Computed values

Q: What does r2SCAN+rVV10 with HSE06 band edges give for the HfSe$_{3}$ (001)/Rb$_{2}$S$_{3}$ (100) interface?
A: The ΔE$_{v}$ (HfSe$_{3}$ relative to Rb$_{2}$S$_{3}$) is -0.491 eV and the ΔE$_{c}$ (HfSe$_{3}$ relative to Rb$_{2}$S$_{3}$) is -2.06 eV.

Q: What does r2SCAN+rVV10 give for Ir (001) in contact with CaO (001) (remark: this method failed a lab check: a work of adhesion's change between two substrates)?
A: The W$_{sep}$ is 1.25 J/m², the effective work of adhesion min(W$_{sep}$, 2γ_metal) is 1.25 J/m² and the wetting angle is 130 degrees.

Q: What does r2SCAN+rVV10 give for the Al (110)/Ge$_{3}$N$_{4}$ (10-10) interface, coincidence cell 2?
A: The d$_{min}$ (film–substrate) is 1.81 Å and the interfacial dipole is -0.286 eV.

Q: What does r2SCAN+rVV10 give for the HfN (100)/CdTe (110) interface?
A: The d$_{min}$ (film–substrate) is 2.89 Å and the interfacial dipole is -2.68 eV.

Q: What does r2SCAN+rVV10 give for the RuO$_{2}$ (110)/Rb$_{2}$PtS$_{2}$ (011) interface?
A: The d$_{min}$ (film–substrate) is 2.56 Å and the interfacial dipole is 2.79 eV.

Task: estimate the r2SCAN+rVV10 result for the TaN (110)/single-layer InSe contact (remark: the sheet didn't stay whole).
Answer: energy per unit area to separate the interface into unrelaxed slabs 3.85 J/m², interface distance d 2.09 Å, work function Φ of the contact 4.35 eV and vacuum level shift on adding the 2D layer 1.00 eV

Task: estimate the an optimally tuned hybrid (PBE-based) result for monoclinic CsSO$_{3}$F (P2$_{1}$/c).
Answer: optimally tuned short-range exact-exchange fraction 45.5 % and position variance ⟨r²⟩ − ⟨r⟩² of the tuning Wannier function 3.13 Å²

Q: What does r2SCAN+rVV10 give for Fd-3m Ca2Nb2O7(110) on Pm-3m BaSnO3(110)?
A: The W$_{sep}$ is 1.06 J/m², the d$_{min}$ (film–substrate) is 1.99 Å and the interfacial dipole is -0.118 eV.

Q: What does r2SCAN+rVV10 give for the CaO (100)/SrY$_{2}$O$_{4}$ (001) interface?
A: The W$_{sep}$ is 1.20 J/m², the d$_{min}$ (film–substrate) is 2.40 Å and the interfacial dipole is -0.892 eV.

Q: What does r2SCAN+rVV10 give for the BaH$_{2}$ (100)/KCl (100) interface, coincidence cell 2?
A: The W$_{sep}$ is 0.252 J/m², the d$_{min}$ (film–substrate) is 2.62 Å and the interfacial dipole is 1.32 eV.

Task: estimate the r2SCAN+rVV10 result for the hexagonal Si$_{3}$N$_{4}$ (10-10)/Rb$_{2}$Te (111) interface.
Answer: W$_{sep}$ 0.741 J/m², d$_{min}$ (film–substrate) 2.54 Å and interfacial dipole 2.12 eV

Task: estimate the r2SCAN+rVV10 with HSE06 band edges result for a TiTe$_{2}$ (0001)/hexagonal CdS (11-20) Schottky contact (remark: this method failed a lab check: a barrier's change between two metals on one substrate).
Answer: n-type SBH 0.807 eV and p-type SBH 1.38 eV

Task: estimate the r2SCAN+rVV10 with HSE06 band edges result for P42/mnm MnF2(100) on Fm-3m SnTe(100).
Answer: ΔE$_{v}$ (MnF$_{2}$ relative to SnTe) -2.84 eV and ΔE$_{c}$ (MnF$_{2}$ relative to SnTe) 1.72 eV

Q: What does r2SCAN+rVV10 give for Fm-3m Cs2PbCl6(100) on P-31m CaSb2O6(10-12)?
A: The W$_{sep}$ is 0.299 J/m², the d$_{min}$ (film–substrate) is 2.55 Å and the interfacial dipole is -1.21 eV.

Q: What does r2SCAN+rVV10 give for the Fe (100)/CaZrO$_{3}$ (010) interface (remark: this method failed a lab check: work of separation)?
A: The W$_{sep}$ is 1.80 J/m².

Task: estimate the r2SCAN+rVV10 result for the CoSn (0001)/GeSe (100) interface (remark: this method failed a lab check: work of separation).
Answer: W$_{sep}$ 2.09 J/m²

Q: What does HSE06 with spin–orbit coupling give for a ZnO/Mg$_{x}$Zn$_{1-x}$O (x = 0.25) heterostructure, (0001) orientation, at the in-plane lattice constant of ZnO?
A: The ΔE$_{c}$ (Mg$_{0.25}$Zn$_{0.75}$O relative to ZnO) is 0.335 eV, the calculated band gap E$_{g}$ of ZnO is 2.47 eV and the calculated band gap E$_{g}$ of Mg$_{0.25}$Zn$_{0.75}$O is 3.04 eV.

Task: estimate the r2SCAN+rVV10 with HSE06 band edges result for C2/c NdNbO4(22-1) on Fd-3m Si(111) (remark: 4f levels left out).
Answer: ΔE$_{v}$ (NdNbO$_{4}$ relative to Si) -4.11 eV and ΔE$_{c}$ (NdNbO$_{4}$ relative to Si) -0.0416 eV

Q: What does r2SCAN+rVV10 give for the Sr (0001)/SiO$_{2}$ (101) (I-42d) interface, coincidence cell 2?
A: The d$_{min}$ (film–substrate) is 2.34 Å.

Q: What does r2SCAN meta-GGA give for the ReRh/amorphous Al$_{2}$O$_{3}$ interface (remark: a learned potential made the glass)?
A: The work function of the separated electrode is 4.51 eV and the work per unit area to separate the interface without relaxation is 1.51 J/m².

Task: estimate the r2SCAN+rVV10 with HSE06 band edges result for the SnS (100)/tetragonal PbTiO$_{3}$ (210) interface.
Answer: ΔE$_{v}$ (SnS relative to PbTiO$_{3}$) 0.892 eV and ΔE$_{c}$ (SnS relative to PbTiO$_{3}$) -0.737 eV

Q: What does r2SCAN+rVV10 with HSE06 band edges give for I4/mcm Ta2B(001) on F-43m BeS(110) (remark: this method failed a lab check: a barrier's change between two metals on one substrate)?
A: The n-type SBH is 1.22 eV and the p-type SBH is 2.86 eV.

Task: estimate the r2SCAN+rVV10 with HSE06 band edges result for a bilayer with ZrNI on top of ZrNCl.
Answer: ΔE$_{c}$ (ZrNI relative to ZrNCl) 0.346 eV

Task: estimate the r2SCAN+rVV10 with HSE06 band edges result for a NiAl (110)/GdNbO$_{4}$ (010) Schottky contact (remark: this method failed a lab check: a barrier's change between two metals on one substrate; 4f levels left out).
Answer: n-type SBH 0.561 eV and p-type SBH 4.63 eV